We ran HSE06 on a complex of a vacant cadmium site and bromine on the tellurium site in cubic CdTe (remark: shallow levels aren't counted) and found that its most positive stable net charge is 1 e and its q_min (most negative stable charge) is -1 e.
When a vacancy of O next to a vacancy of Y in cubic Y2O3 (space group Ia-3) is calculated with HSE06 (remark: the host may rearrange around v_O–v_Y(+3); shallow levels aren't counted), the most positive stable net charge is 3 e.
We ran HSE06 on a complex of a vacant silicon site and a vacant oxygen site in O4SiZr (space group I41/amd) (remark: v_O–v_Si(+2) can rearrange into a lower defect; the host may rearrange around v_O–v_Si(+2); v_O–v_Si can rearrange into a lower defect; shallow levels aren't counted) and found that its most positive stable net charge is 2 e.
We ran HSE06 on a complex of a vacant molybdenum site and tungsten on the molybdenum site in 2H-MoS2 (space group P63/mmc) (remark: shallow levels aren't counted) and found that its most positive stable net charge is 0 e.
We ran HSE06 on a complex of carbon on the oxygen site and carbon on the oxygen site in c-In2O3 (remark: C_O–C_O(+8) is lower with its parts further apart; C_O–C_O(+8) may not be converged; a level of C_O–C_O may be missing; shallow levels aren't counted) and found that its most positive stable net charge is 8 e.
When a complex of a vacant carbon site and scandium on the silicon site in 4H-CSi is calculated with HSE06 (remark: shallow levels aren't counted), the most positive stable net charge is 1 e and the q_min (most negative stable charge) is -2 e.
We ran HSE06 on a complex of scandium on the zirconium site and calcium on the zirconium site in monoclinic O2Zr (space group P21/c) (remark: the host may rearrange around Ca_Zr–Sc_Zr(0); shallow levels aren't counted) and found that its most positive stable net charge is 0 e.
When Y on Al's site next to interstitial O in alpha-Al2O3 (space group R-3c) is calculated with HSE06 (remark: shallow levels aren't counted), the most positive stable net charge is 2 e.
We ran HSE06 on Al on Ga's site next to Fe on Ga's site in β-Ga2O3 (space group C2/m) (remark: shallow levels aren't counted) and found that its most positive stable net charge is 1 e and its q_min (most negative stable charge) is -1 e.
When Al on Si's site next to S on O's site in α-quartz SiO2 (space group P3221) is calculated with HSE06 (remark: Al_Si–S_O(+3) may not be converged; shallow levels aren't counted), the most positive stable net charge is 3 e.
When a complex of an interstitial hydrogen atom and fluorine on the oxygen site in bromellite (BeO) is calculated with HSE06 (remark: shallow levels aren't counted), the most positive stable net charge is 2 e.
When Mg on Hf's site next to Mg on Hf's site in monoclinic HfO2 (space group P21/c) is calculated with HSE06 (remark: the host may rearrange around Mg_Hf–Mg_Hf(+1); a lower state of Mg_Hf–Mg_Hf(+1) may be missing; shallow levels aren't counted), the most positive stable net charge is 1 e.
When a complex of an interstitial hydrogen atom and lanthanum on the calcium site in α-CaF2 is calculated with HSE06 (remark: La_Ca–H_i(+2) is lower with its parts further apart; shallow levels aren't counted), the most positive stable net charge is 2 e.
We ran HSE06 on substitutional sulfur in diamond-cubic Ge (space group Fd-3m) (remark: shallow levels aren't counted) and found that its most positive stable net charge is 2 e and its q_min (most negative stable charge) is 0 e.
When a complex of zirconium on the aluminum site and carbon on the nitrogen site in wurtzite AlN is calculated with HSE06 (remark: C_N–Zr_Al(+4) may not be converged; shallow levels aren't counted), the most positive stable net charge is 4 e.
When a complex of silicon on the nitrogen site and aluminum on the silicon site in β-N4Si3 is calculated with HSE06 (remark: Al_Si–Si_N(+4) may not be converged; shallow levels aren't counted), the most positive stable net charge is 4 e.
We ran HSE06 on Sn on Zn's site next to Sn on Zn's site in wurtzite ZnO (space group P63mc) (remark: Sn_Zn–Sn_Zn(+4) may not be converged; shallow levels aren't counted) and found that its most positive stable net charge is 4 e.
When a complex of substitutional aluminum and substitutional aluminum in C (space group Fd-3m) is calculated with HSE06 (remark: shallow levels aren't counted), the most positive stable net charge is 1 e and the q_min (most negative stable charge) is -2 e.
When Be on B's site next to a vacancy of N in h-BN (space group P63/mmc) is calculated with HSE06 (remark: shallow levels aren't counted), the most positive stable net charge is 2 e and the q_min (most negative stable charge) is -2 e.
When N on S's site next to a vacancy of W in 2H-WS2 (space group P63/mmc) is calculated with HSE06 (remark: shallow levels aren't counted), the most positive stable net charge is 0 e.
When a complex of an interstitial hydrogen atom and arsenic on the boron site in cubic AsB (space group F-43m) is calculated with HSE06 (remark: shallow levels aren't counted), the most positive stable net charge is 1 e and the q_min (most negative stable charge) is -1 e.
When As on Ga's site next to Si on Ga's site in zinc-blende GaAs (space group F-43m) is calculated with HSE06 (remark: shallow levels aren't counted), the most positive stable net charge is 3 e and the q_min (most negative stable charge) is 1 e.
When a complex of titanium on the magnesium site and fluorine on the oxygen site in periclase (MgO) is calculated with HSE06 (remark: shallow levels aren't counted), the most positive stable net charge is 3 e and the q_min (most negative stable charge) is 0 e.
When a complex of yttrium on the hafnium site and titanium on the hafnium site in HfO4Zr (space group Pc) (ordered arrangement of the alloy atoms) is calculated with HSE06 (remark: the host may rearrange around Ti_Hf–Y_Hf(+1); shallow levels aren't counted), the most positive stable net charge is 1 e.